DFT results

DFT (r2SCAN) gives an O atom (bonded to 2 Ga and 1 Zn at 1.83 to 1.94 Å) (the lower in coupling of 2 such) in amorphous Ga-Zn mixed oxide with a molar Ga-to-Zn ratio of 2:1 (no defects, quench #3) (remark: such values missed their lab check; a learned potential made the glass) an electric quadrupole coupling constant C_Q of the O-17 nucleus of 5.29 MHz and a η$_Q$ of 0.74.
HSE06 on r2SCAN geometries gives an O atom (bonded to 2 In and 2 Zn; 3.85 Å from the defect) at interstitial H (charge +1; as a hydroxyl; nearest metals Zn at 2.5 Å, In at 2.6 Å, In at 2.6 Å, In at 2.7 Å and In at 3.1 Å) in amorphous In-Zn oxide (In:Zn = 1:1) (remark: such values missed their lab check; a learned potential made the glass; includes a lasting rearrangement of the glass) an electric quadrupole coupling constant C_Q of the O-17 nucleus of 2.39 MHz.
LAK on r2SCAN geometries gives an O atom (bonded to 4 In; 3.53 Å from the defect) at interstitial H (charge -1; as a hydroxyl; nearest metals Zn at 2.3 Å, Ga at 2.6 Å, In at 2.7 Å, In at 2.7 Å and In at 2.8 Å) in amorphous 1:2:1 indium-gallium-zinc oxide (remark: such values missed their lab check; a learned potential made the glass; metals trap two of the electrons, and in HSE06 such forms are almost never as stable as charge +1; includes a lasting rearrangement of the glass) an electric quadrupole coupling constant C_Q of the O-17 nucleus of -1.73 MHz.
HSE06 on r2SCAN geometries predicts that an O atom (bonded to 3 In at 2.08 to 2.10 Å) (the lower in coupling of 2 such) in amorphous In-Zn mixed oxide with a molar In-to-Zn ratio of 5:1 (no defects, quench #3) (remark: such values missed their lab check; a learned potential made the glass; the sign means little, as η is near 1) has an electric quadrupole coupling constant C_Q of the O-17 nucleus of 5.47 MHz.
DFT (r2SCAN) gives an O atom (bonded to 2 In, 1 Ga and 1 Zn; 2.50 Å from the defect) at an O vacancy (charge +2; the missing O was bonded to 3 In and 1 Ga; nearest metals In at 2.4 Å, In at 2.5 Å, Ga at 2.6 Å, In at 2.8 Å and Zn at 3.4 Å) in amorphous 5:1:6 indium-gallium-zinc oxide (remark: such values missed their lab check; a learned potential made the glass) an electric quadrupole coupling constant C_Q of the O-17 nucleus of 2.59 MHz and a η$_Q$ of 0.70.
DFT (r2SCAN) predicts that an O atom (bonded to 3 Ga; 2.69 Å from the defect) at an O vacancy holding one H (charge -1; as H on metal; the missing O was bonded to 3 Ga; nearest metals Ga at 1.6 Å, In at 2.2 Å, Ga at 2.3 Å, Ga at 2.9 Å and Ga at 3.4 Å) in amorphous In-Ga mixed oxide with a molar In-to-Ga ratio of 1:2 (remark: such values missed their lab check; a learned potential made the glass; metals trap two of the electrons, and in HSE06 such forms are almost never as stable as charge +1) has an electric quadrupole coupling constant C_Q of the O-17 nucleus of 5.22 MHz and a η$_Q$ of 0.55.
LAK on r2SCAN geometries gives an O atom (bonded to 3 In and 1 Ga; 3.40 Å from the defect) at interstitial H (charge +1; as a hydroxyl; nearest metals In at 2.7 Å, In at 2.7 Å, In at 2.8 Å, Ga at 3.1 Å and In at 3.5 Å) in amorphous In-Ga oxide (In:Ga = 3:1) (remark: such values missed their lab check; a learned potential made the glass) an electric quadrupole coupling constant C_Q of the O-17 nucleus of 2.52 MHz.
DFT (r2SCAN) gives an O atom (bonded to 3 Ga; 3.33 Å from the defect) at interstitial H (charge -1; as a hydroxyl; nearest metals Ga at 2.3 Å, Ga at 2.5 Å, In at 2.5 Å, In at 3.2 Å and In at 3.2 Å) in amorphous In-Ga mixed oxide with a molar In-to-Ga ratio of 1:1 (remark: such values missed their lab check; a learned potential made the glass; metals trap two of the electrons, and in HSE06 such forms are almost never as stable as charge +1; includes a lasting rearrangement of the glass) an electric quadrupole coupling constant C_Q of the O-17 nucleus of 6.76 MHz and a η$_Q$ of 0.51.
LAK on r2SCAN geometries predicts that an O atom (bonded to 2 In and 2 Zn; 3.92 Å from the defect) at interstitial H (charge +1; as a hydroxyl; nearest metals Zn at 2.3 Å, Zn at 2.4 Å, In at 2.5 Å, In at 2.7 Å and Zn at 2.9 Å) in amorphous In-Zn mixed oxide with a molar In-to-Zn ratio of 1:5 (remark: such values missed their lab check; a learned potential made the glass) has an electric quadrupole coupling constant C_Q of the O-17 nucleus of -1.64 MHz.
DFT (r2SCAN) predicts that an O atom (bonded to 3 Ga; 2.72 Å from the defect) at an O vacancy holding two H (charge 0; as two H on metals; the missing O was bonded to 3 Ga; nearest metals Ga at 1.9 Å, Ga at 2.1 Å, Ga at 2.6 Å, Ga at 3.0 Å and Ga at 3.4 Å) in amorphous Ga-Zn mixed oxide with a molar Ga-to-Zn ratio of 5:1 (remark: such values missed their lab check; a learned potential made the glass) has an electric quadrupole coupling constant C_Q of the O-17 nucleus of 6.43 MHz and a η$_Q$ of 0.07.
LAK on r2SCAN geometries predicts that an O atom (bonded to 1 In, 1 Ga and 1 Zn; to 2 In, 1 Ga and 1 Zn without the defect; 2.59 Å from the defect) at an O vacancy (charge +2; the missing O was bonded to 4 In; nearest metals In at 2.3 Å, In at 2.5 Å, In at 2.6 Å, Zn at 3.2 Å and In at 3.4 Å) in amorphous 4:2:3 indium-gallium-zinc oxide (remark: such values missed their lab check; a learned potential made the glass; the sign means little, as η is near 1) has an electric quadrupole coupling constant C_Q of the O-17 nucleus of 3.76 MHz.
DFT (r2SCAN) predicts that an O atom (bonded to 2 In and 2 Zn; 2.71 Å from the defect) at an O vacancy holding two H (charge 0; as two H on metals; the missing O was bonded to 1 In and 3 Zn; nearest metals Zn at 1.9 Å, Zn at 2.0 Å, In at 2.1 Å, Zn at 2.7 Å and Zn at 2.9 Å) in amorphous In-Zn mixed oxide with a molar In-to-Zn ratio of 1:2 (remark: such values missed their lab check; a learned potential made the glass) has an electric quadrupole coupling constant C_Q of the O-17 nucleus of -3.03 MHz and a η$_Q$ of 0.52.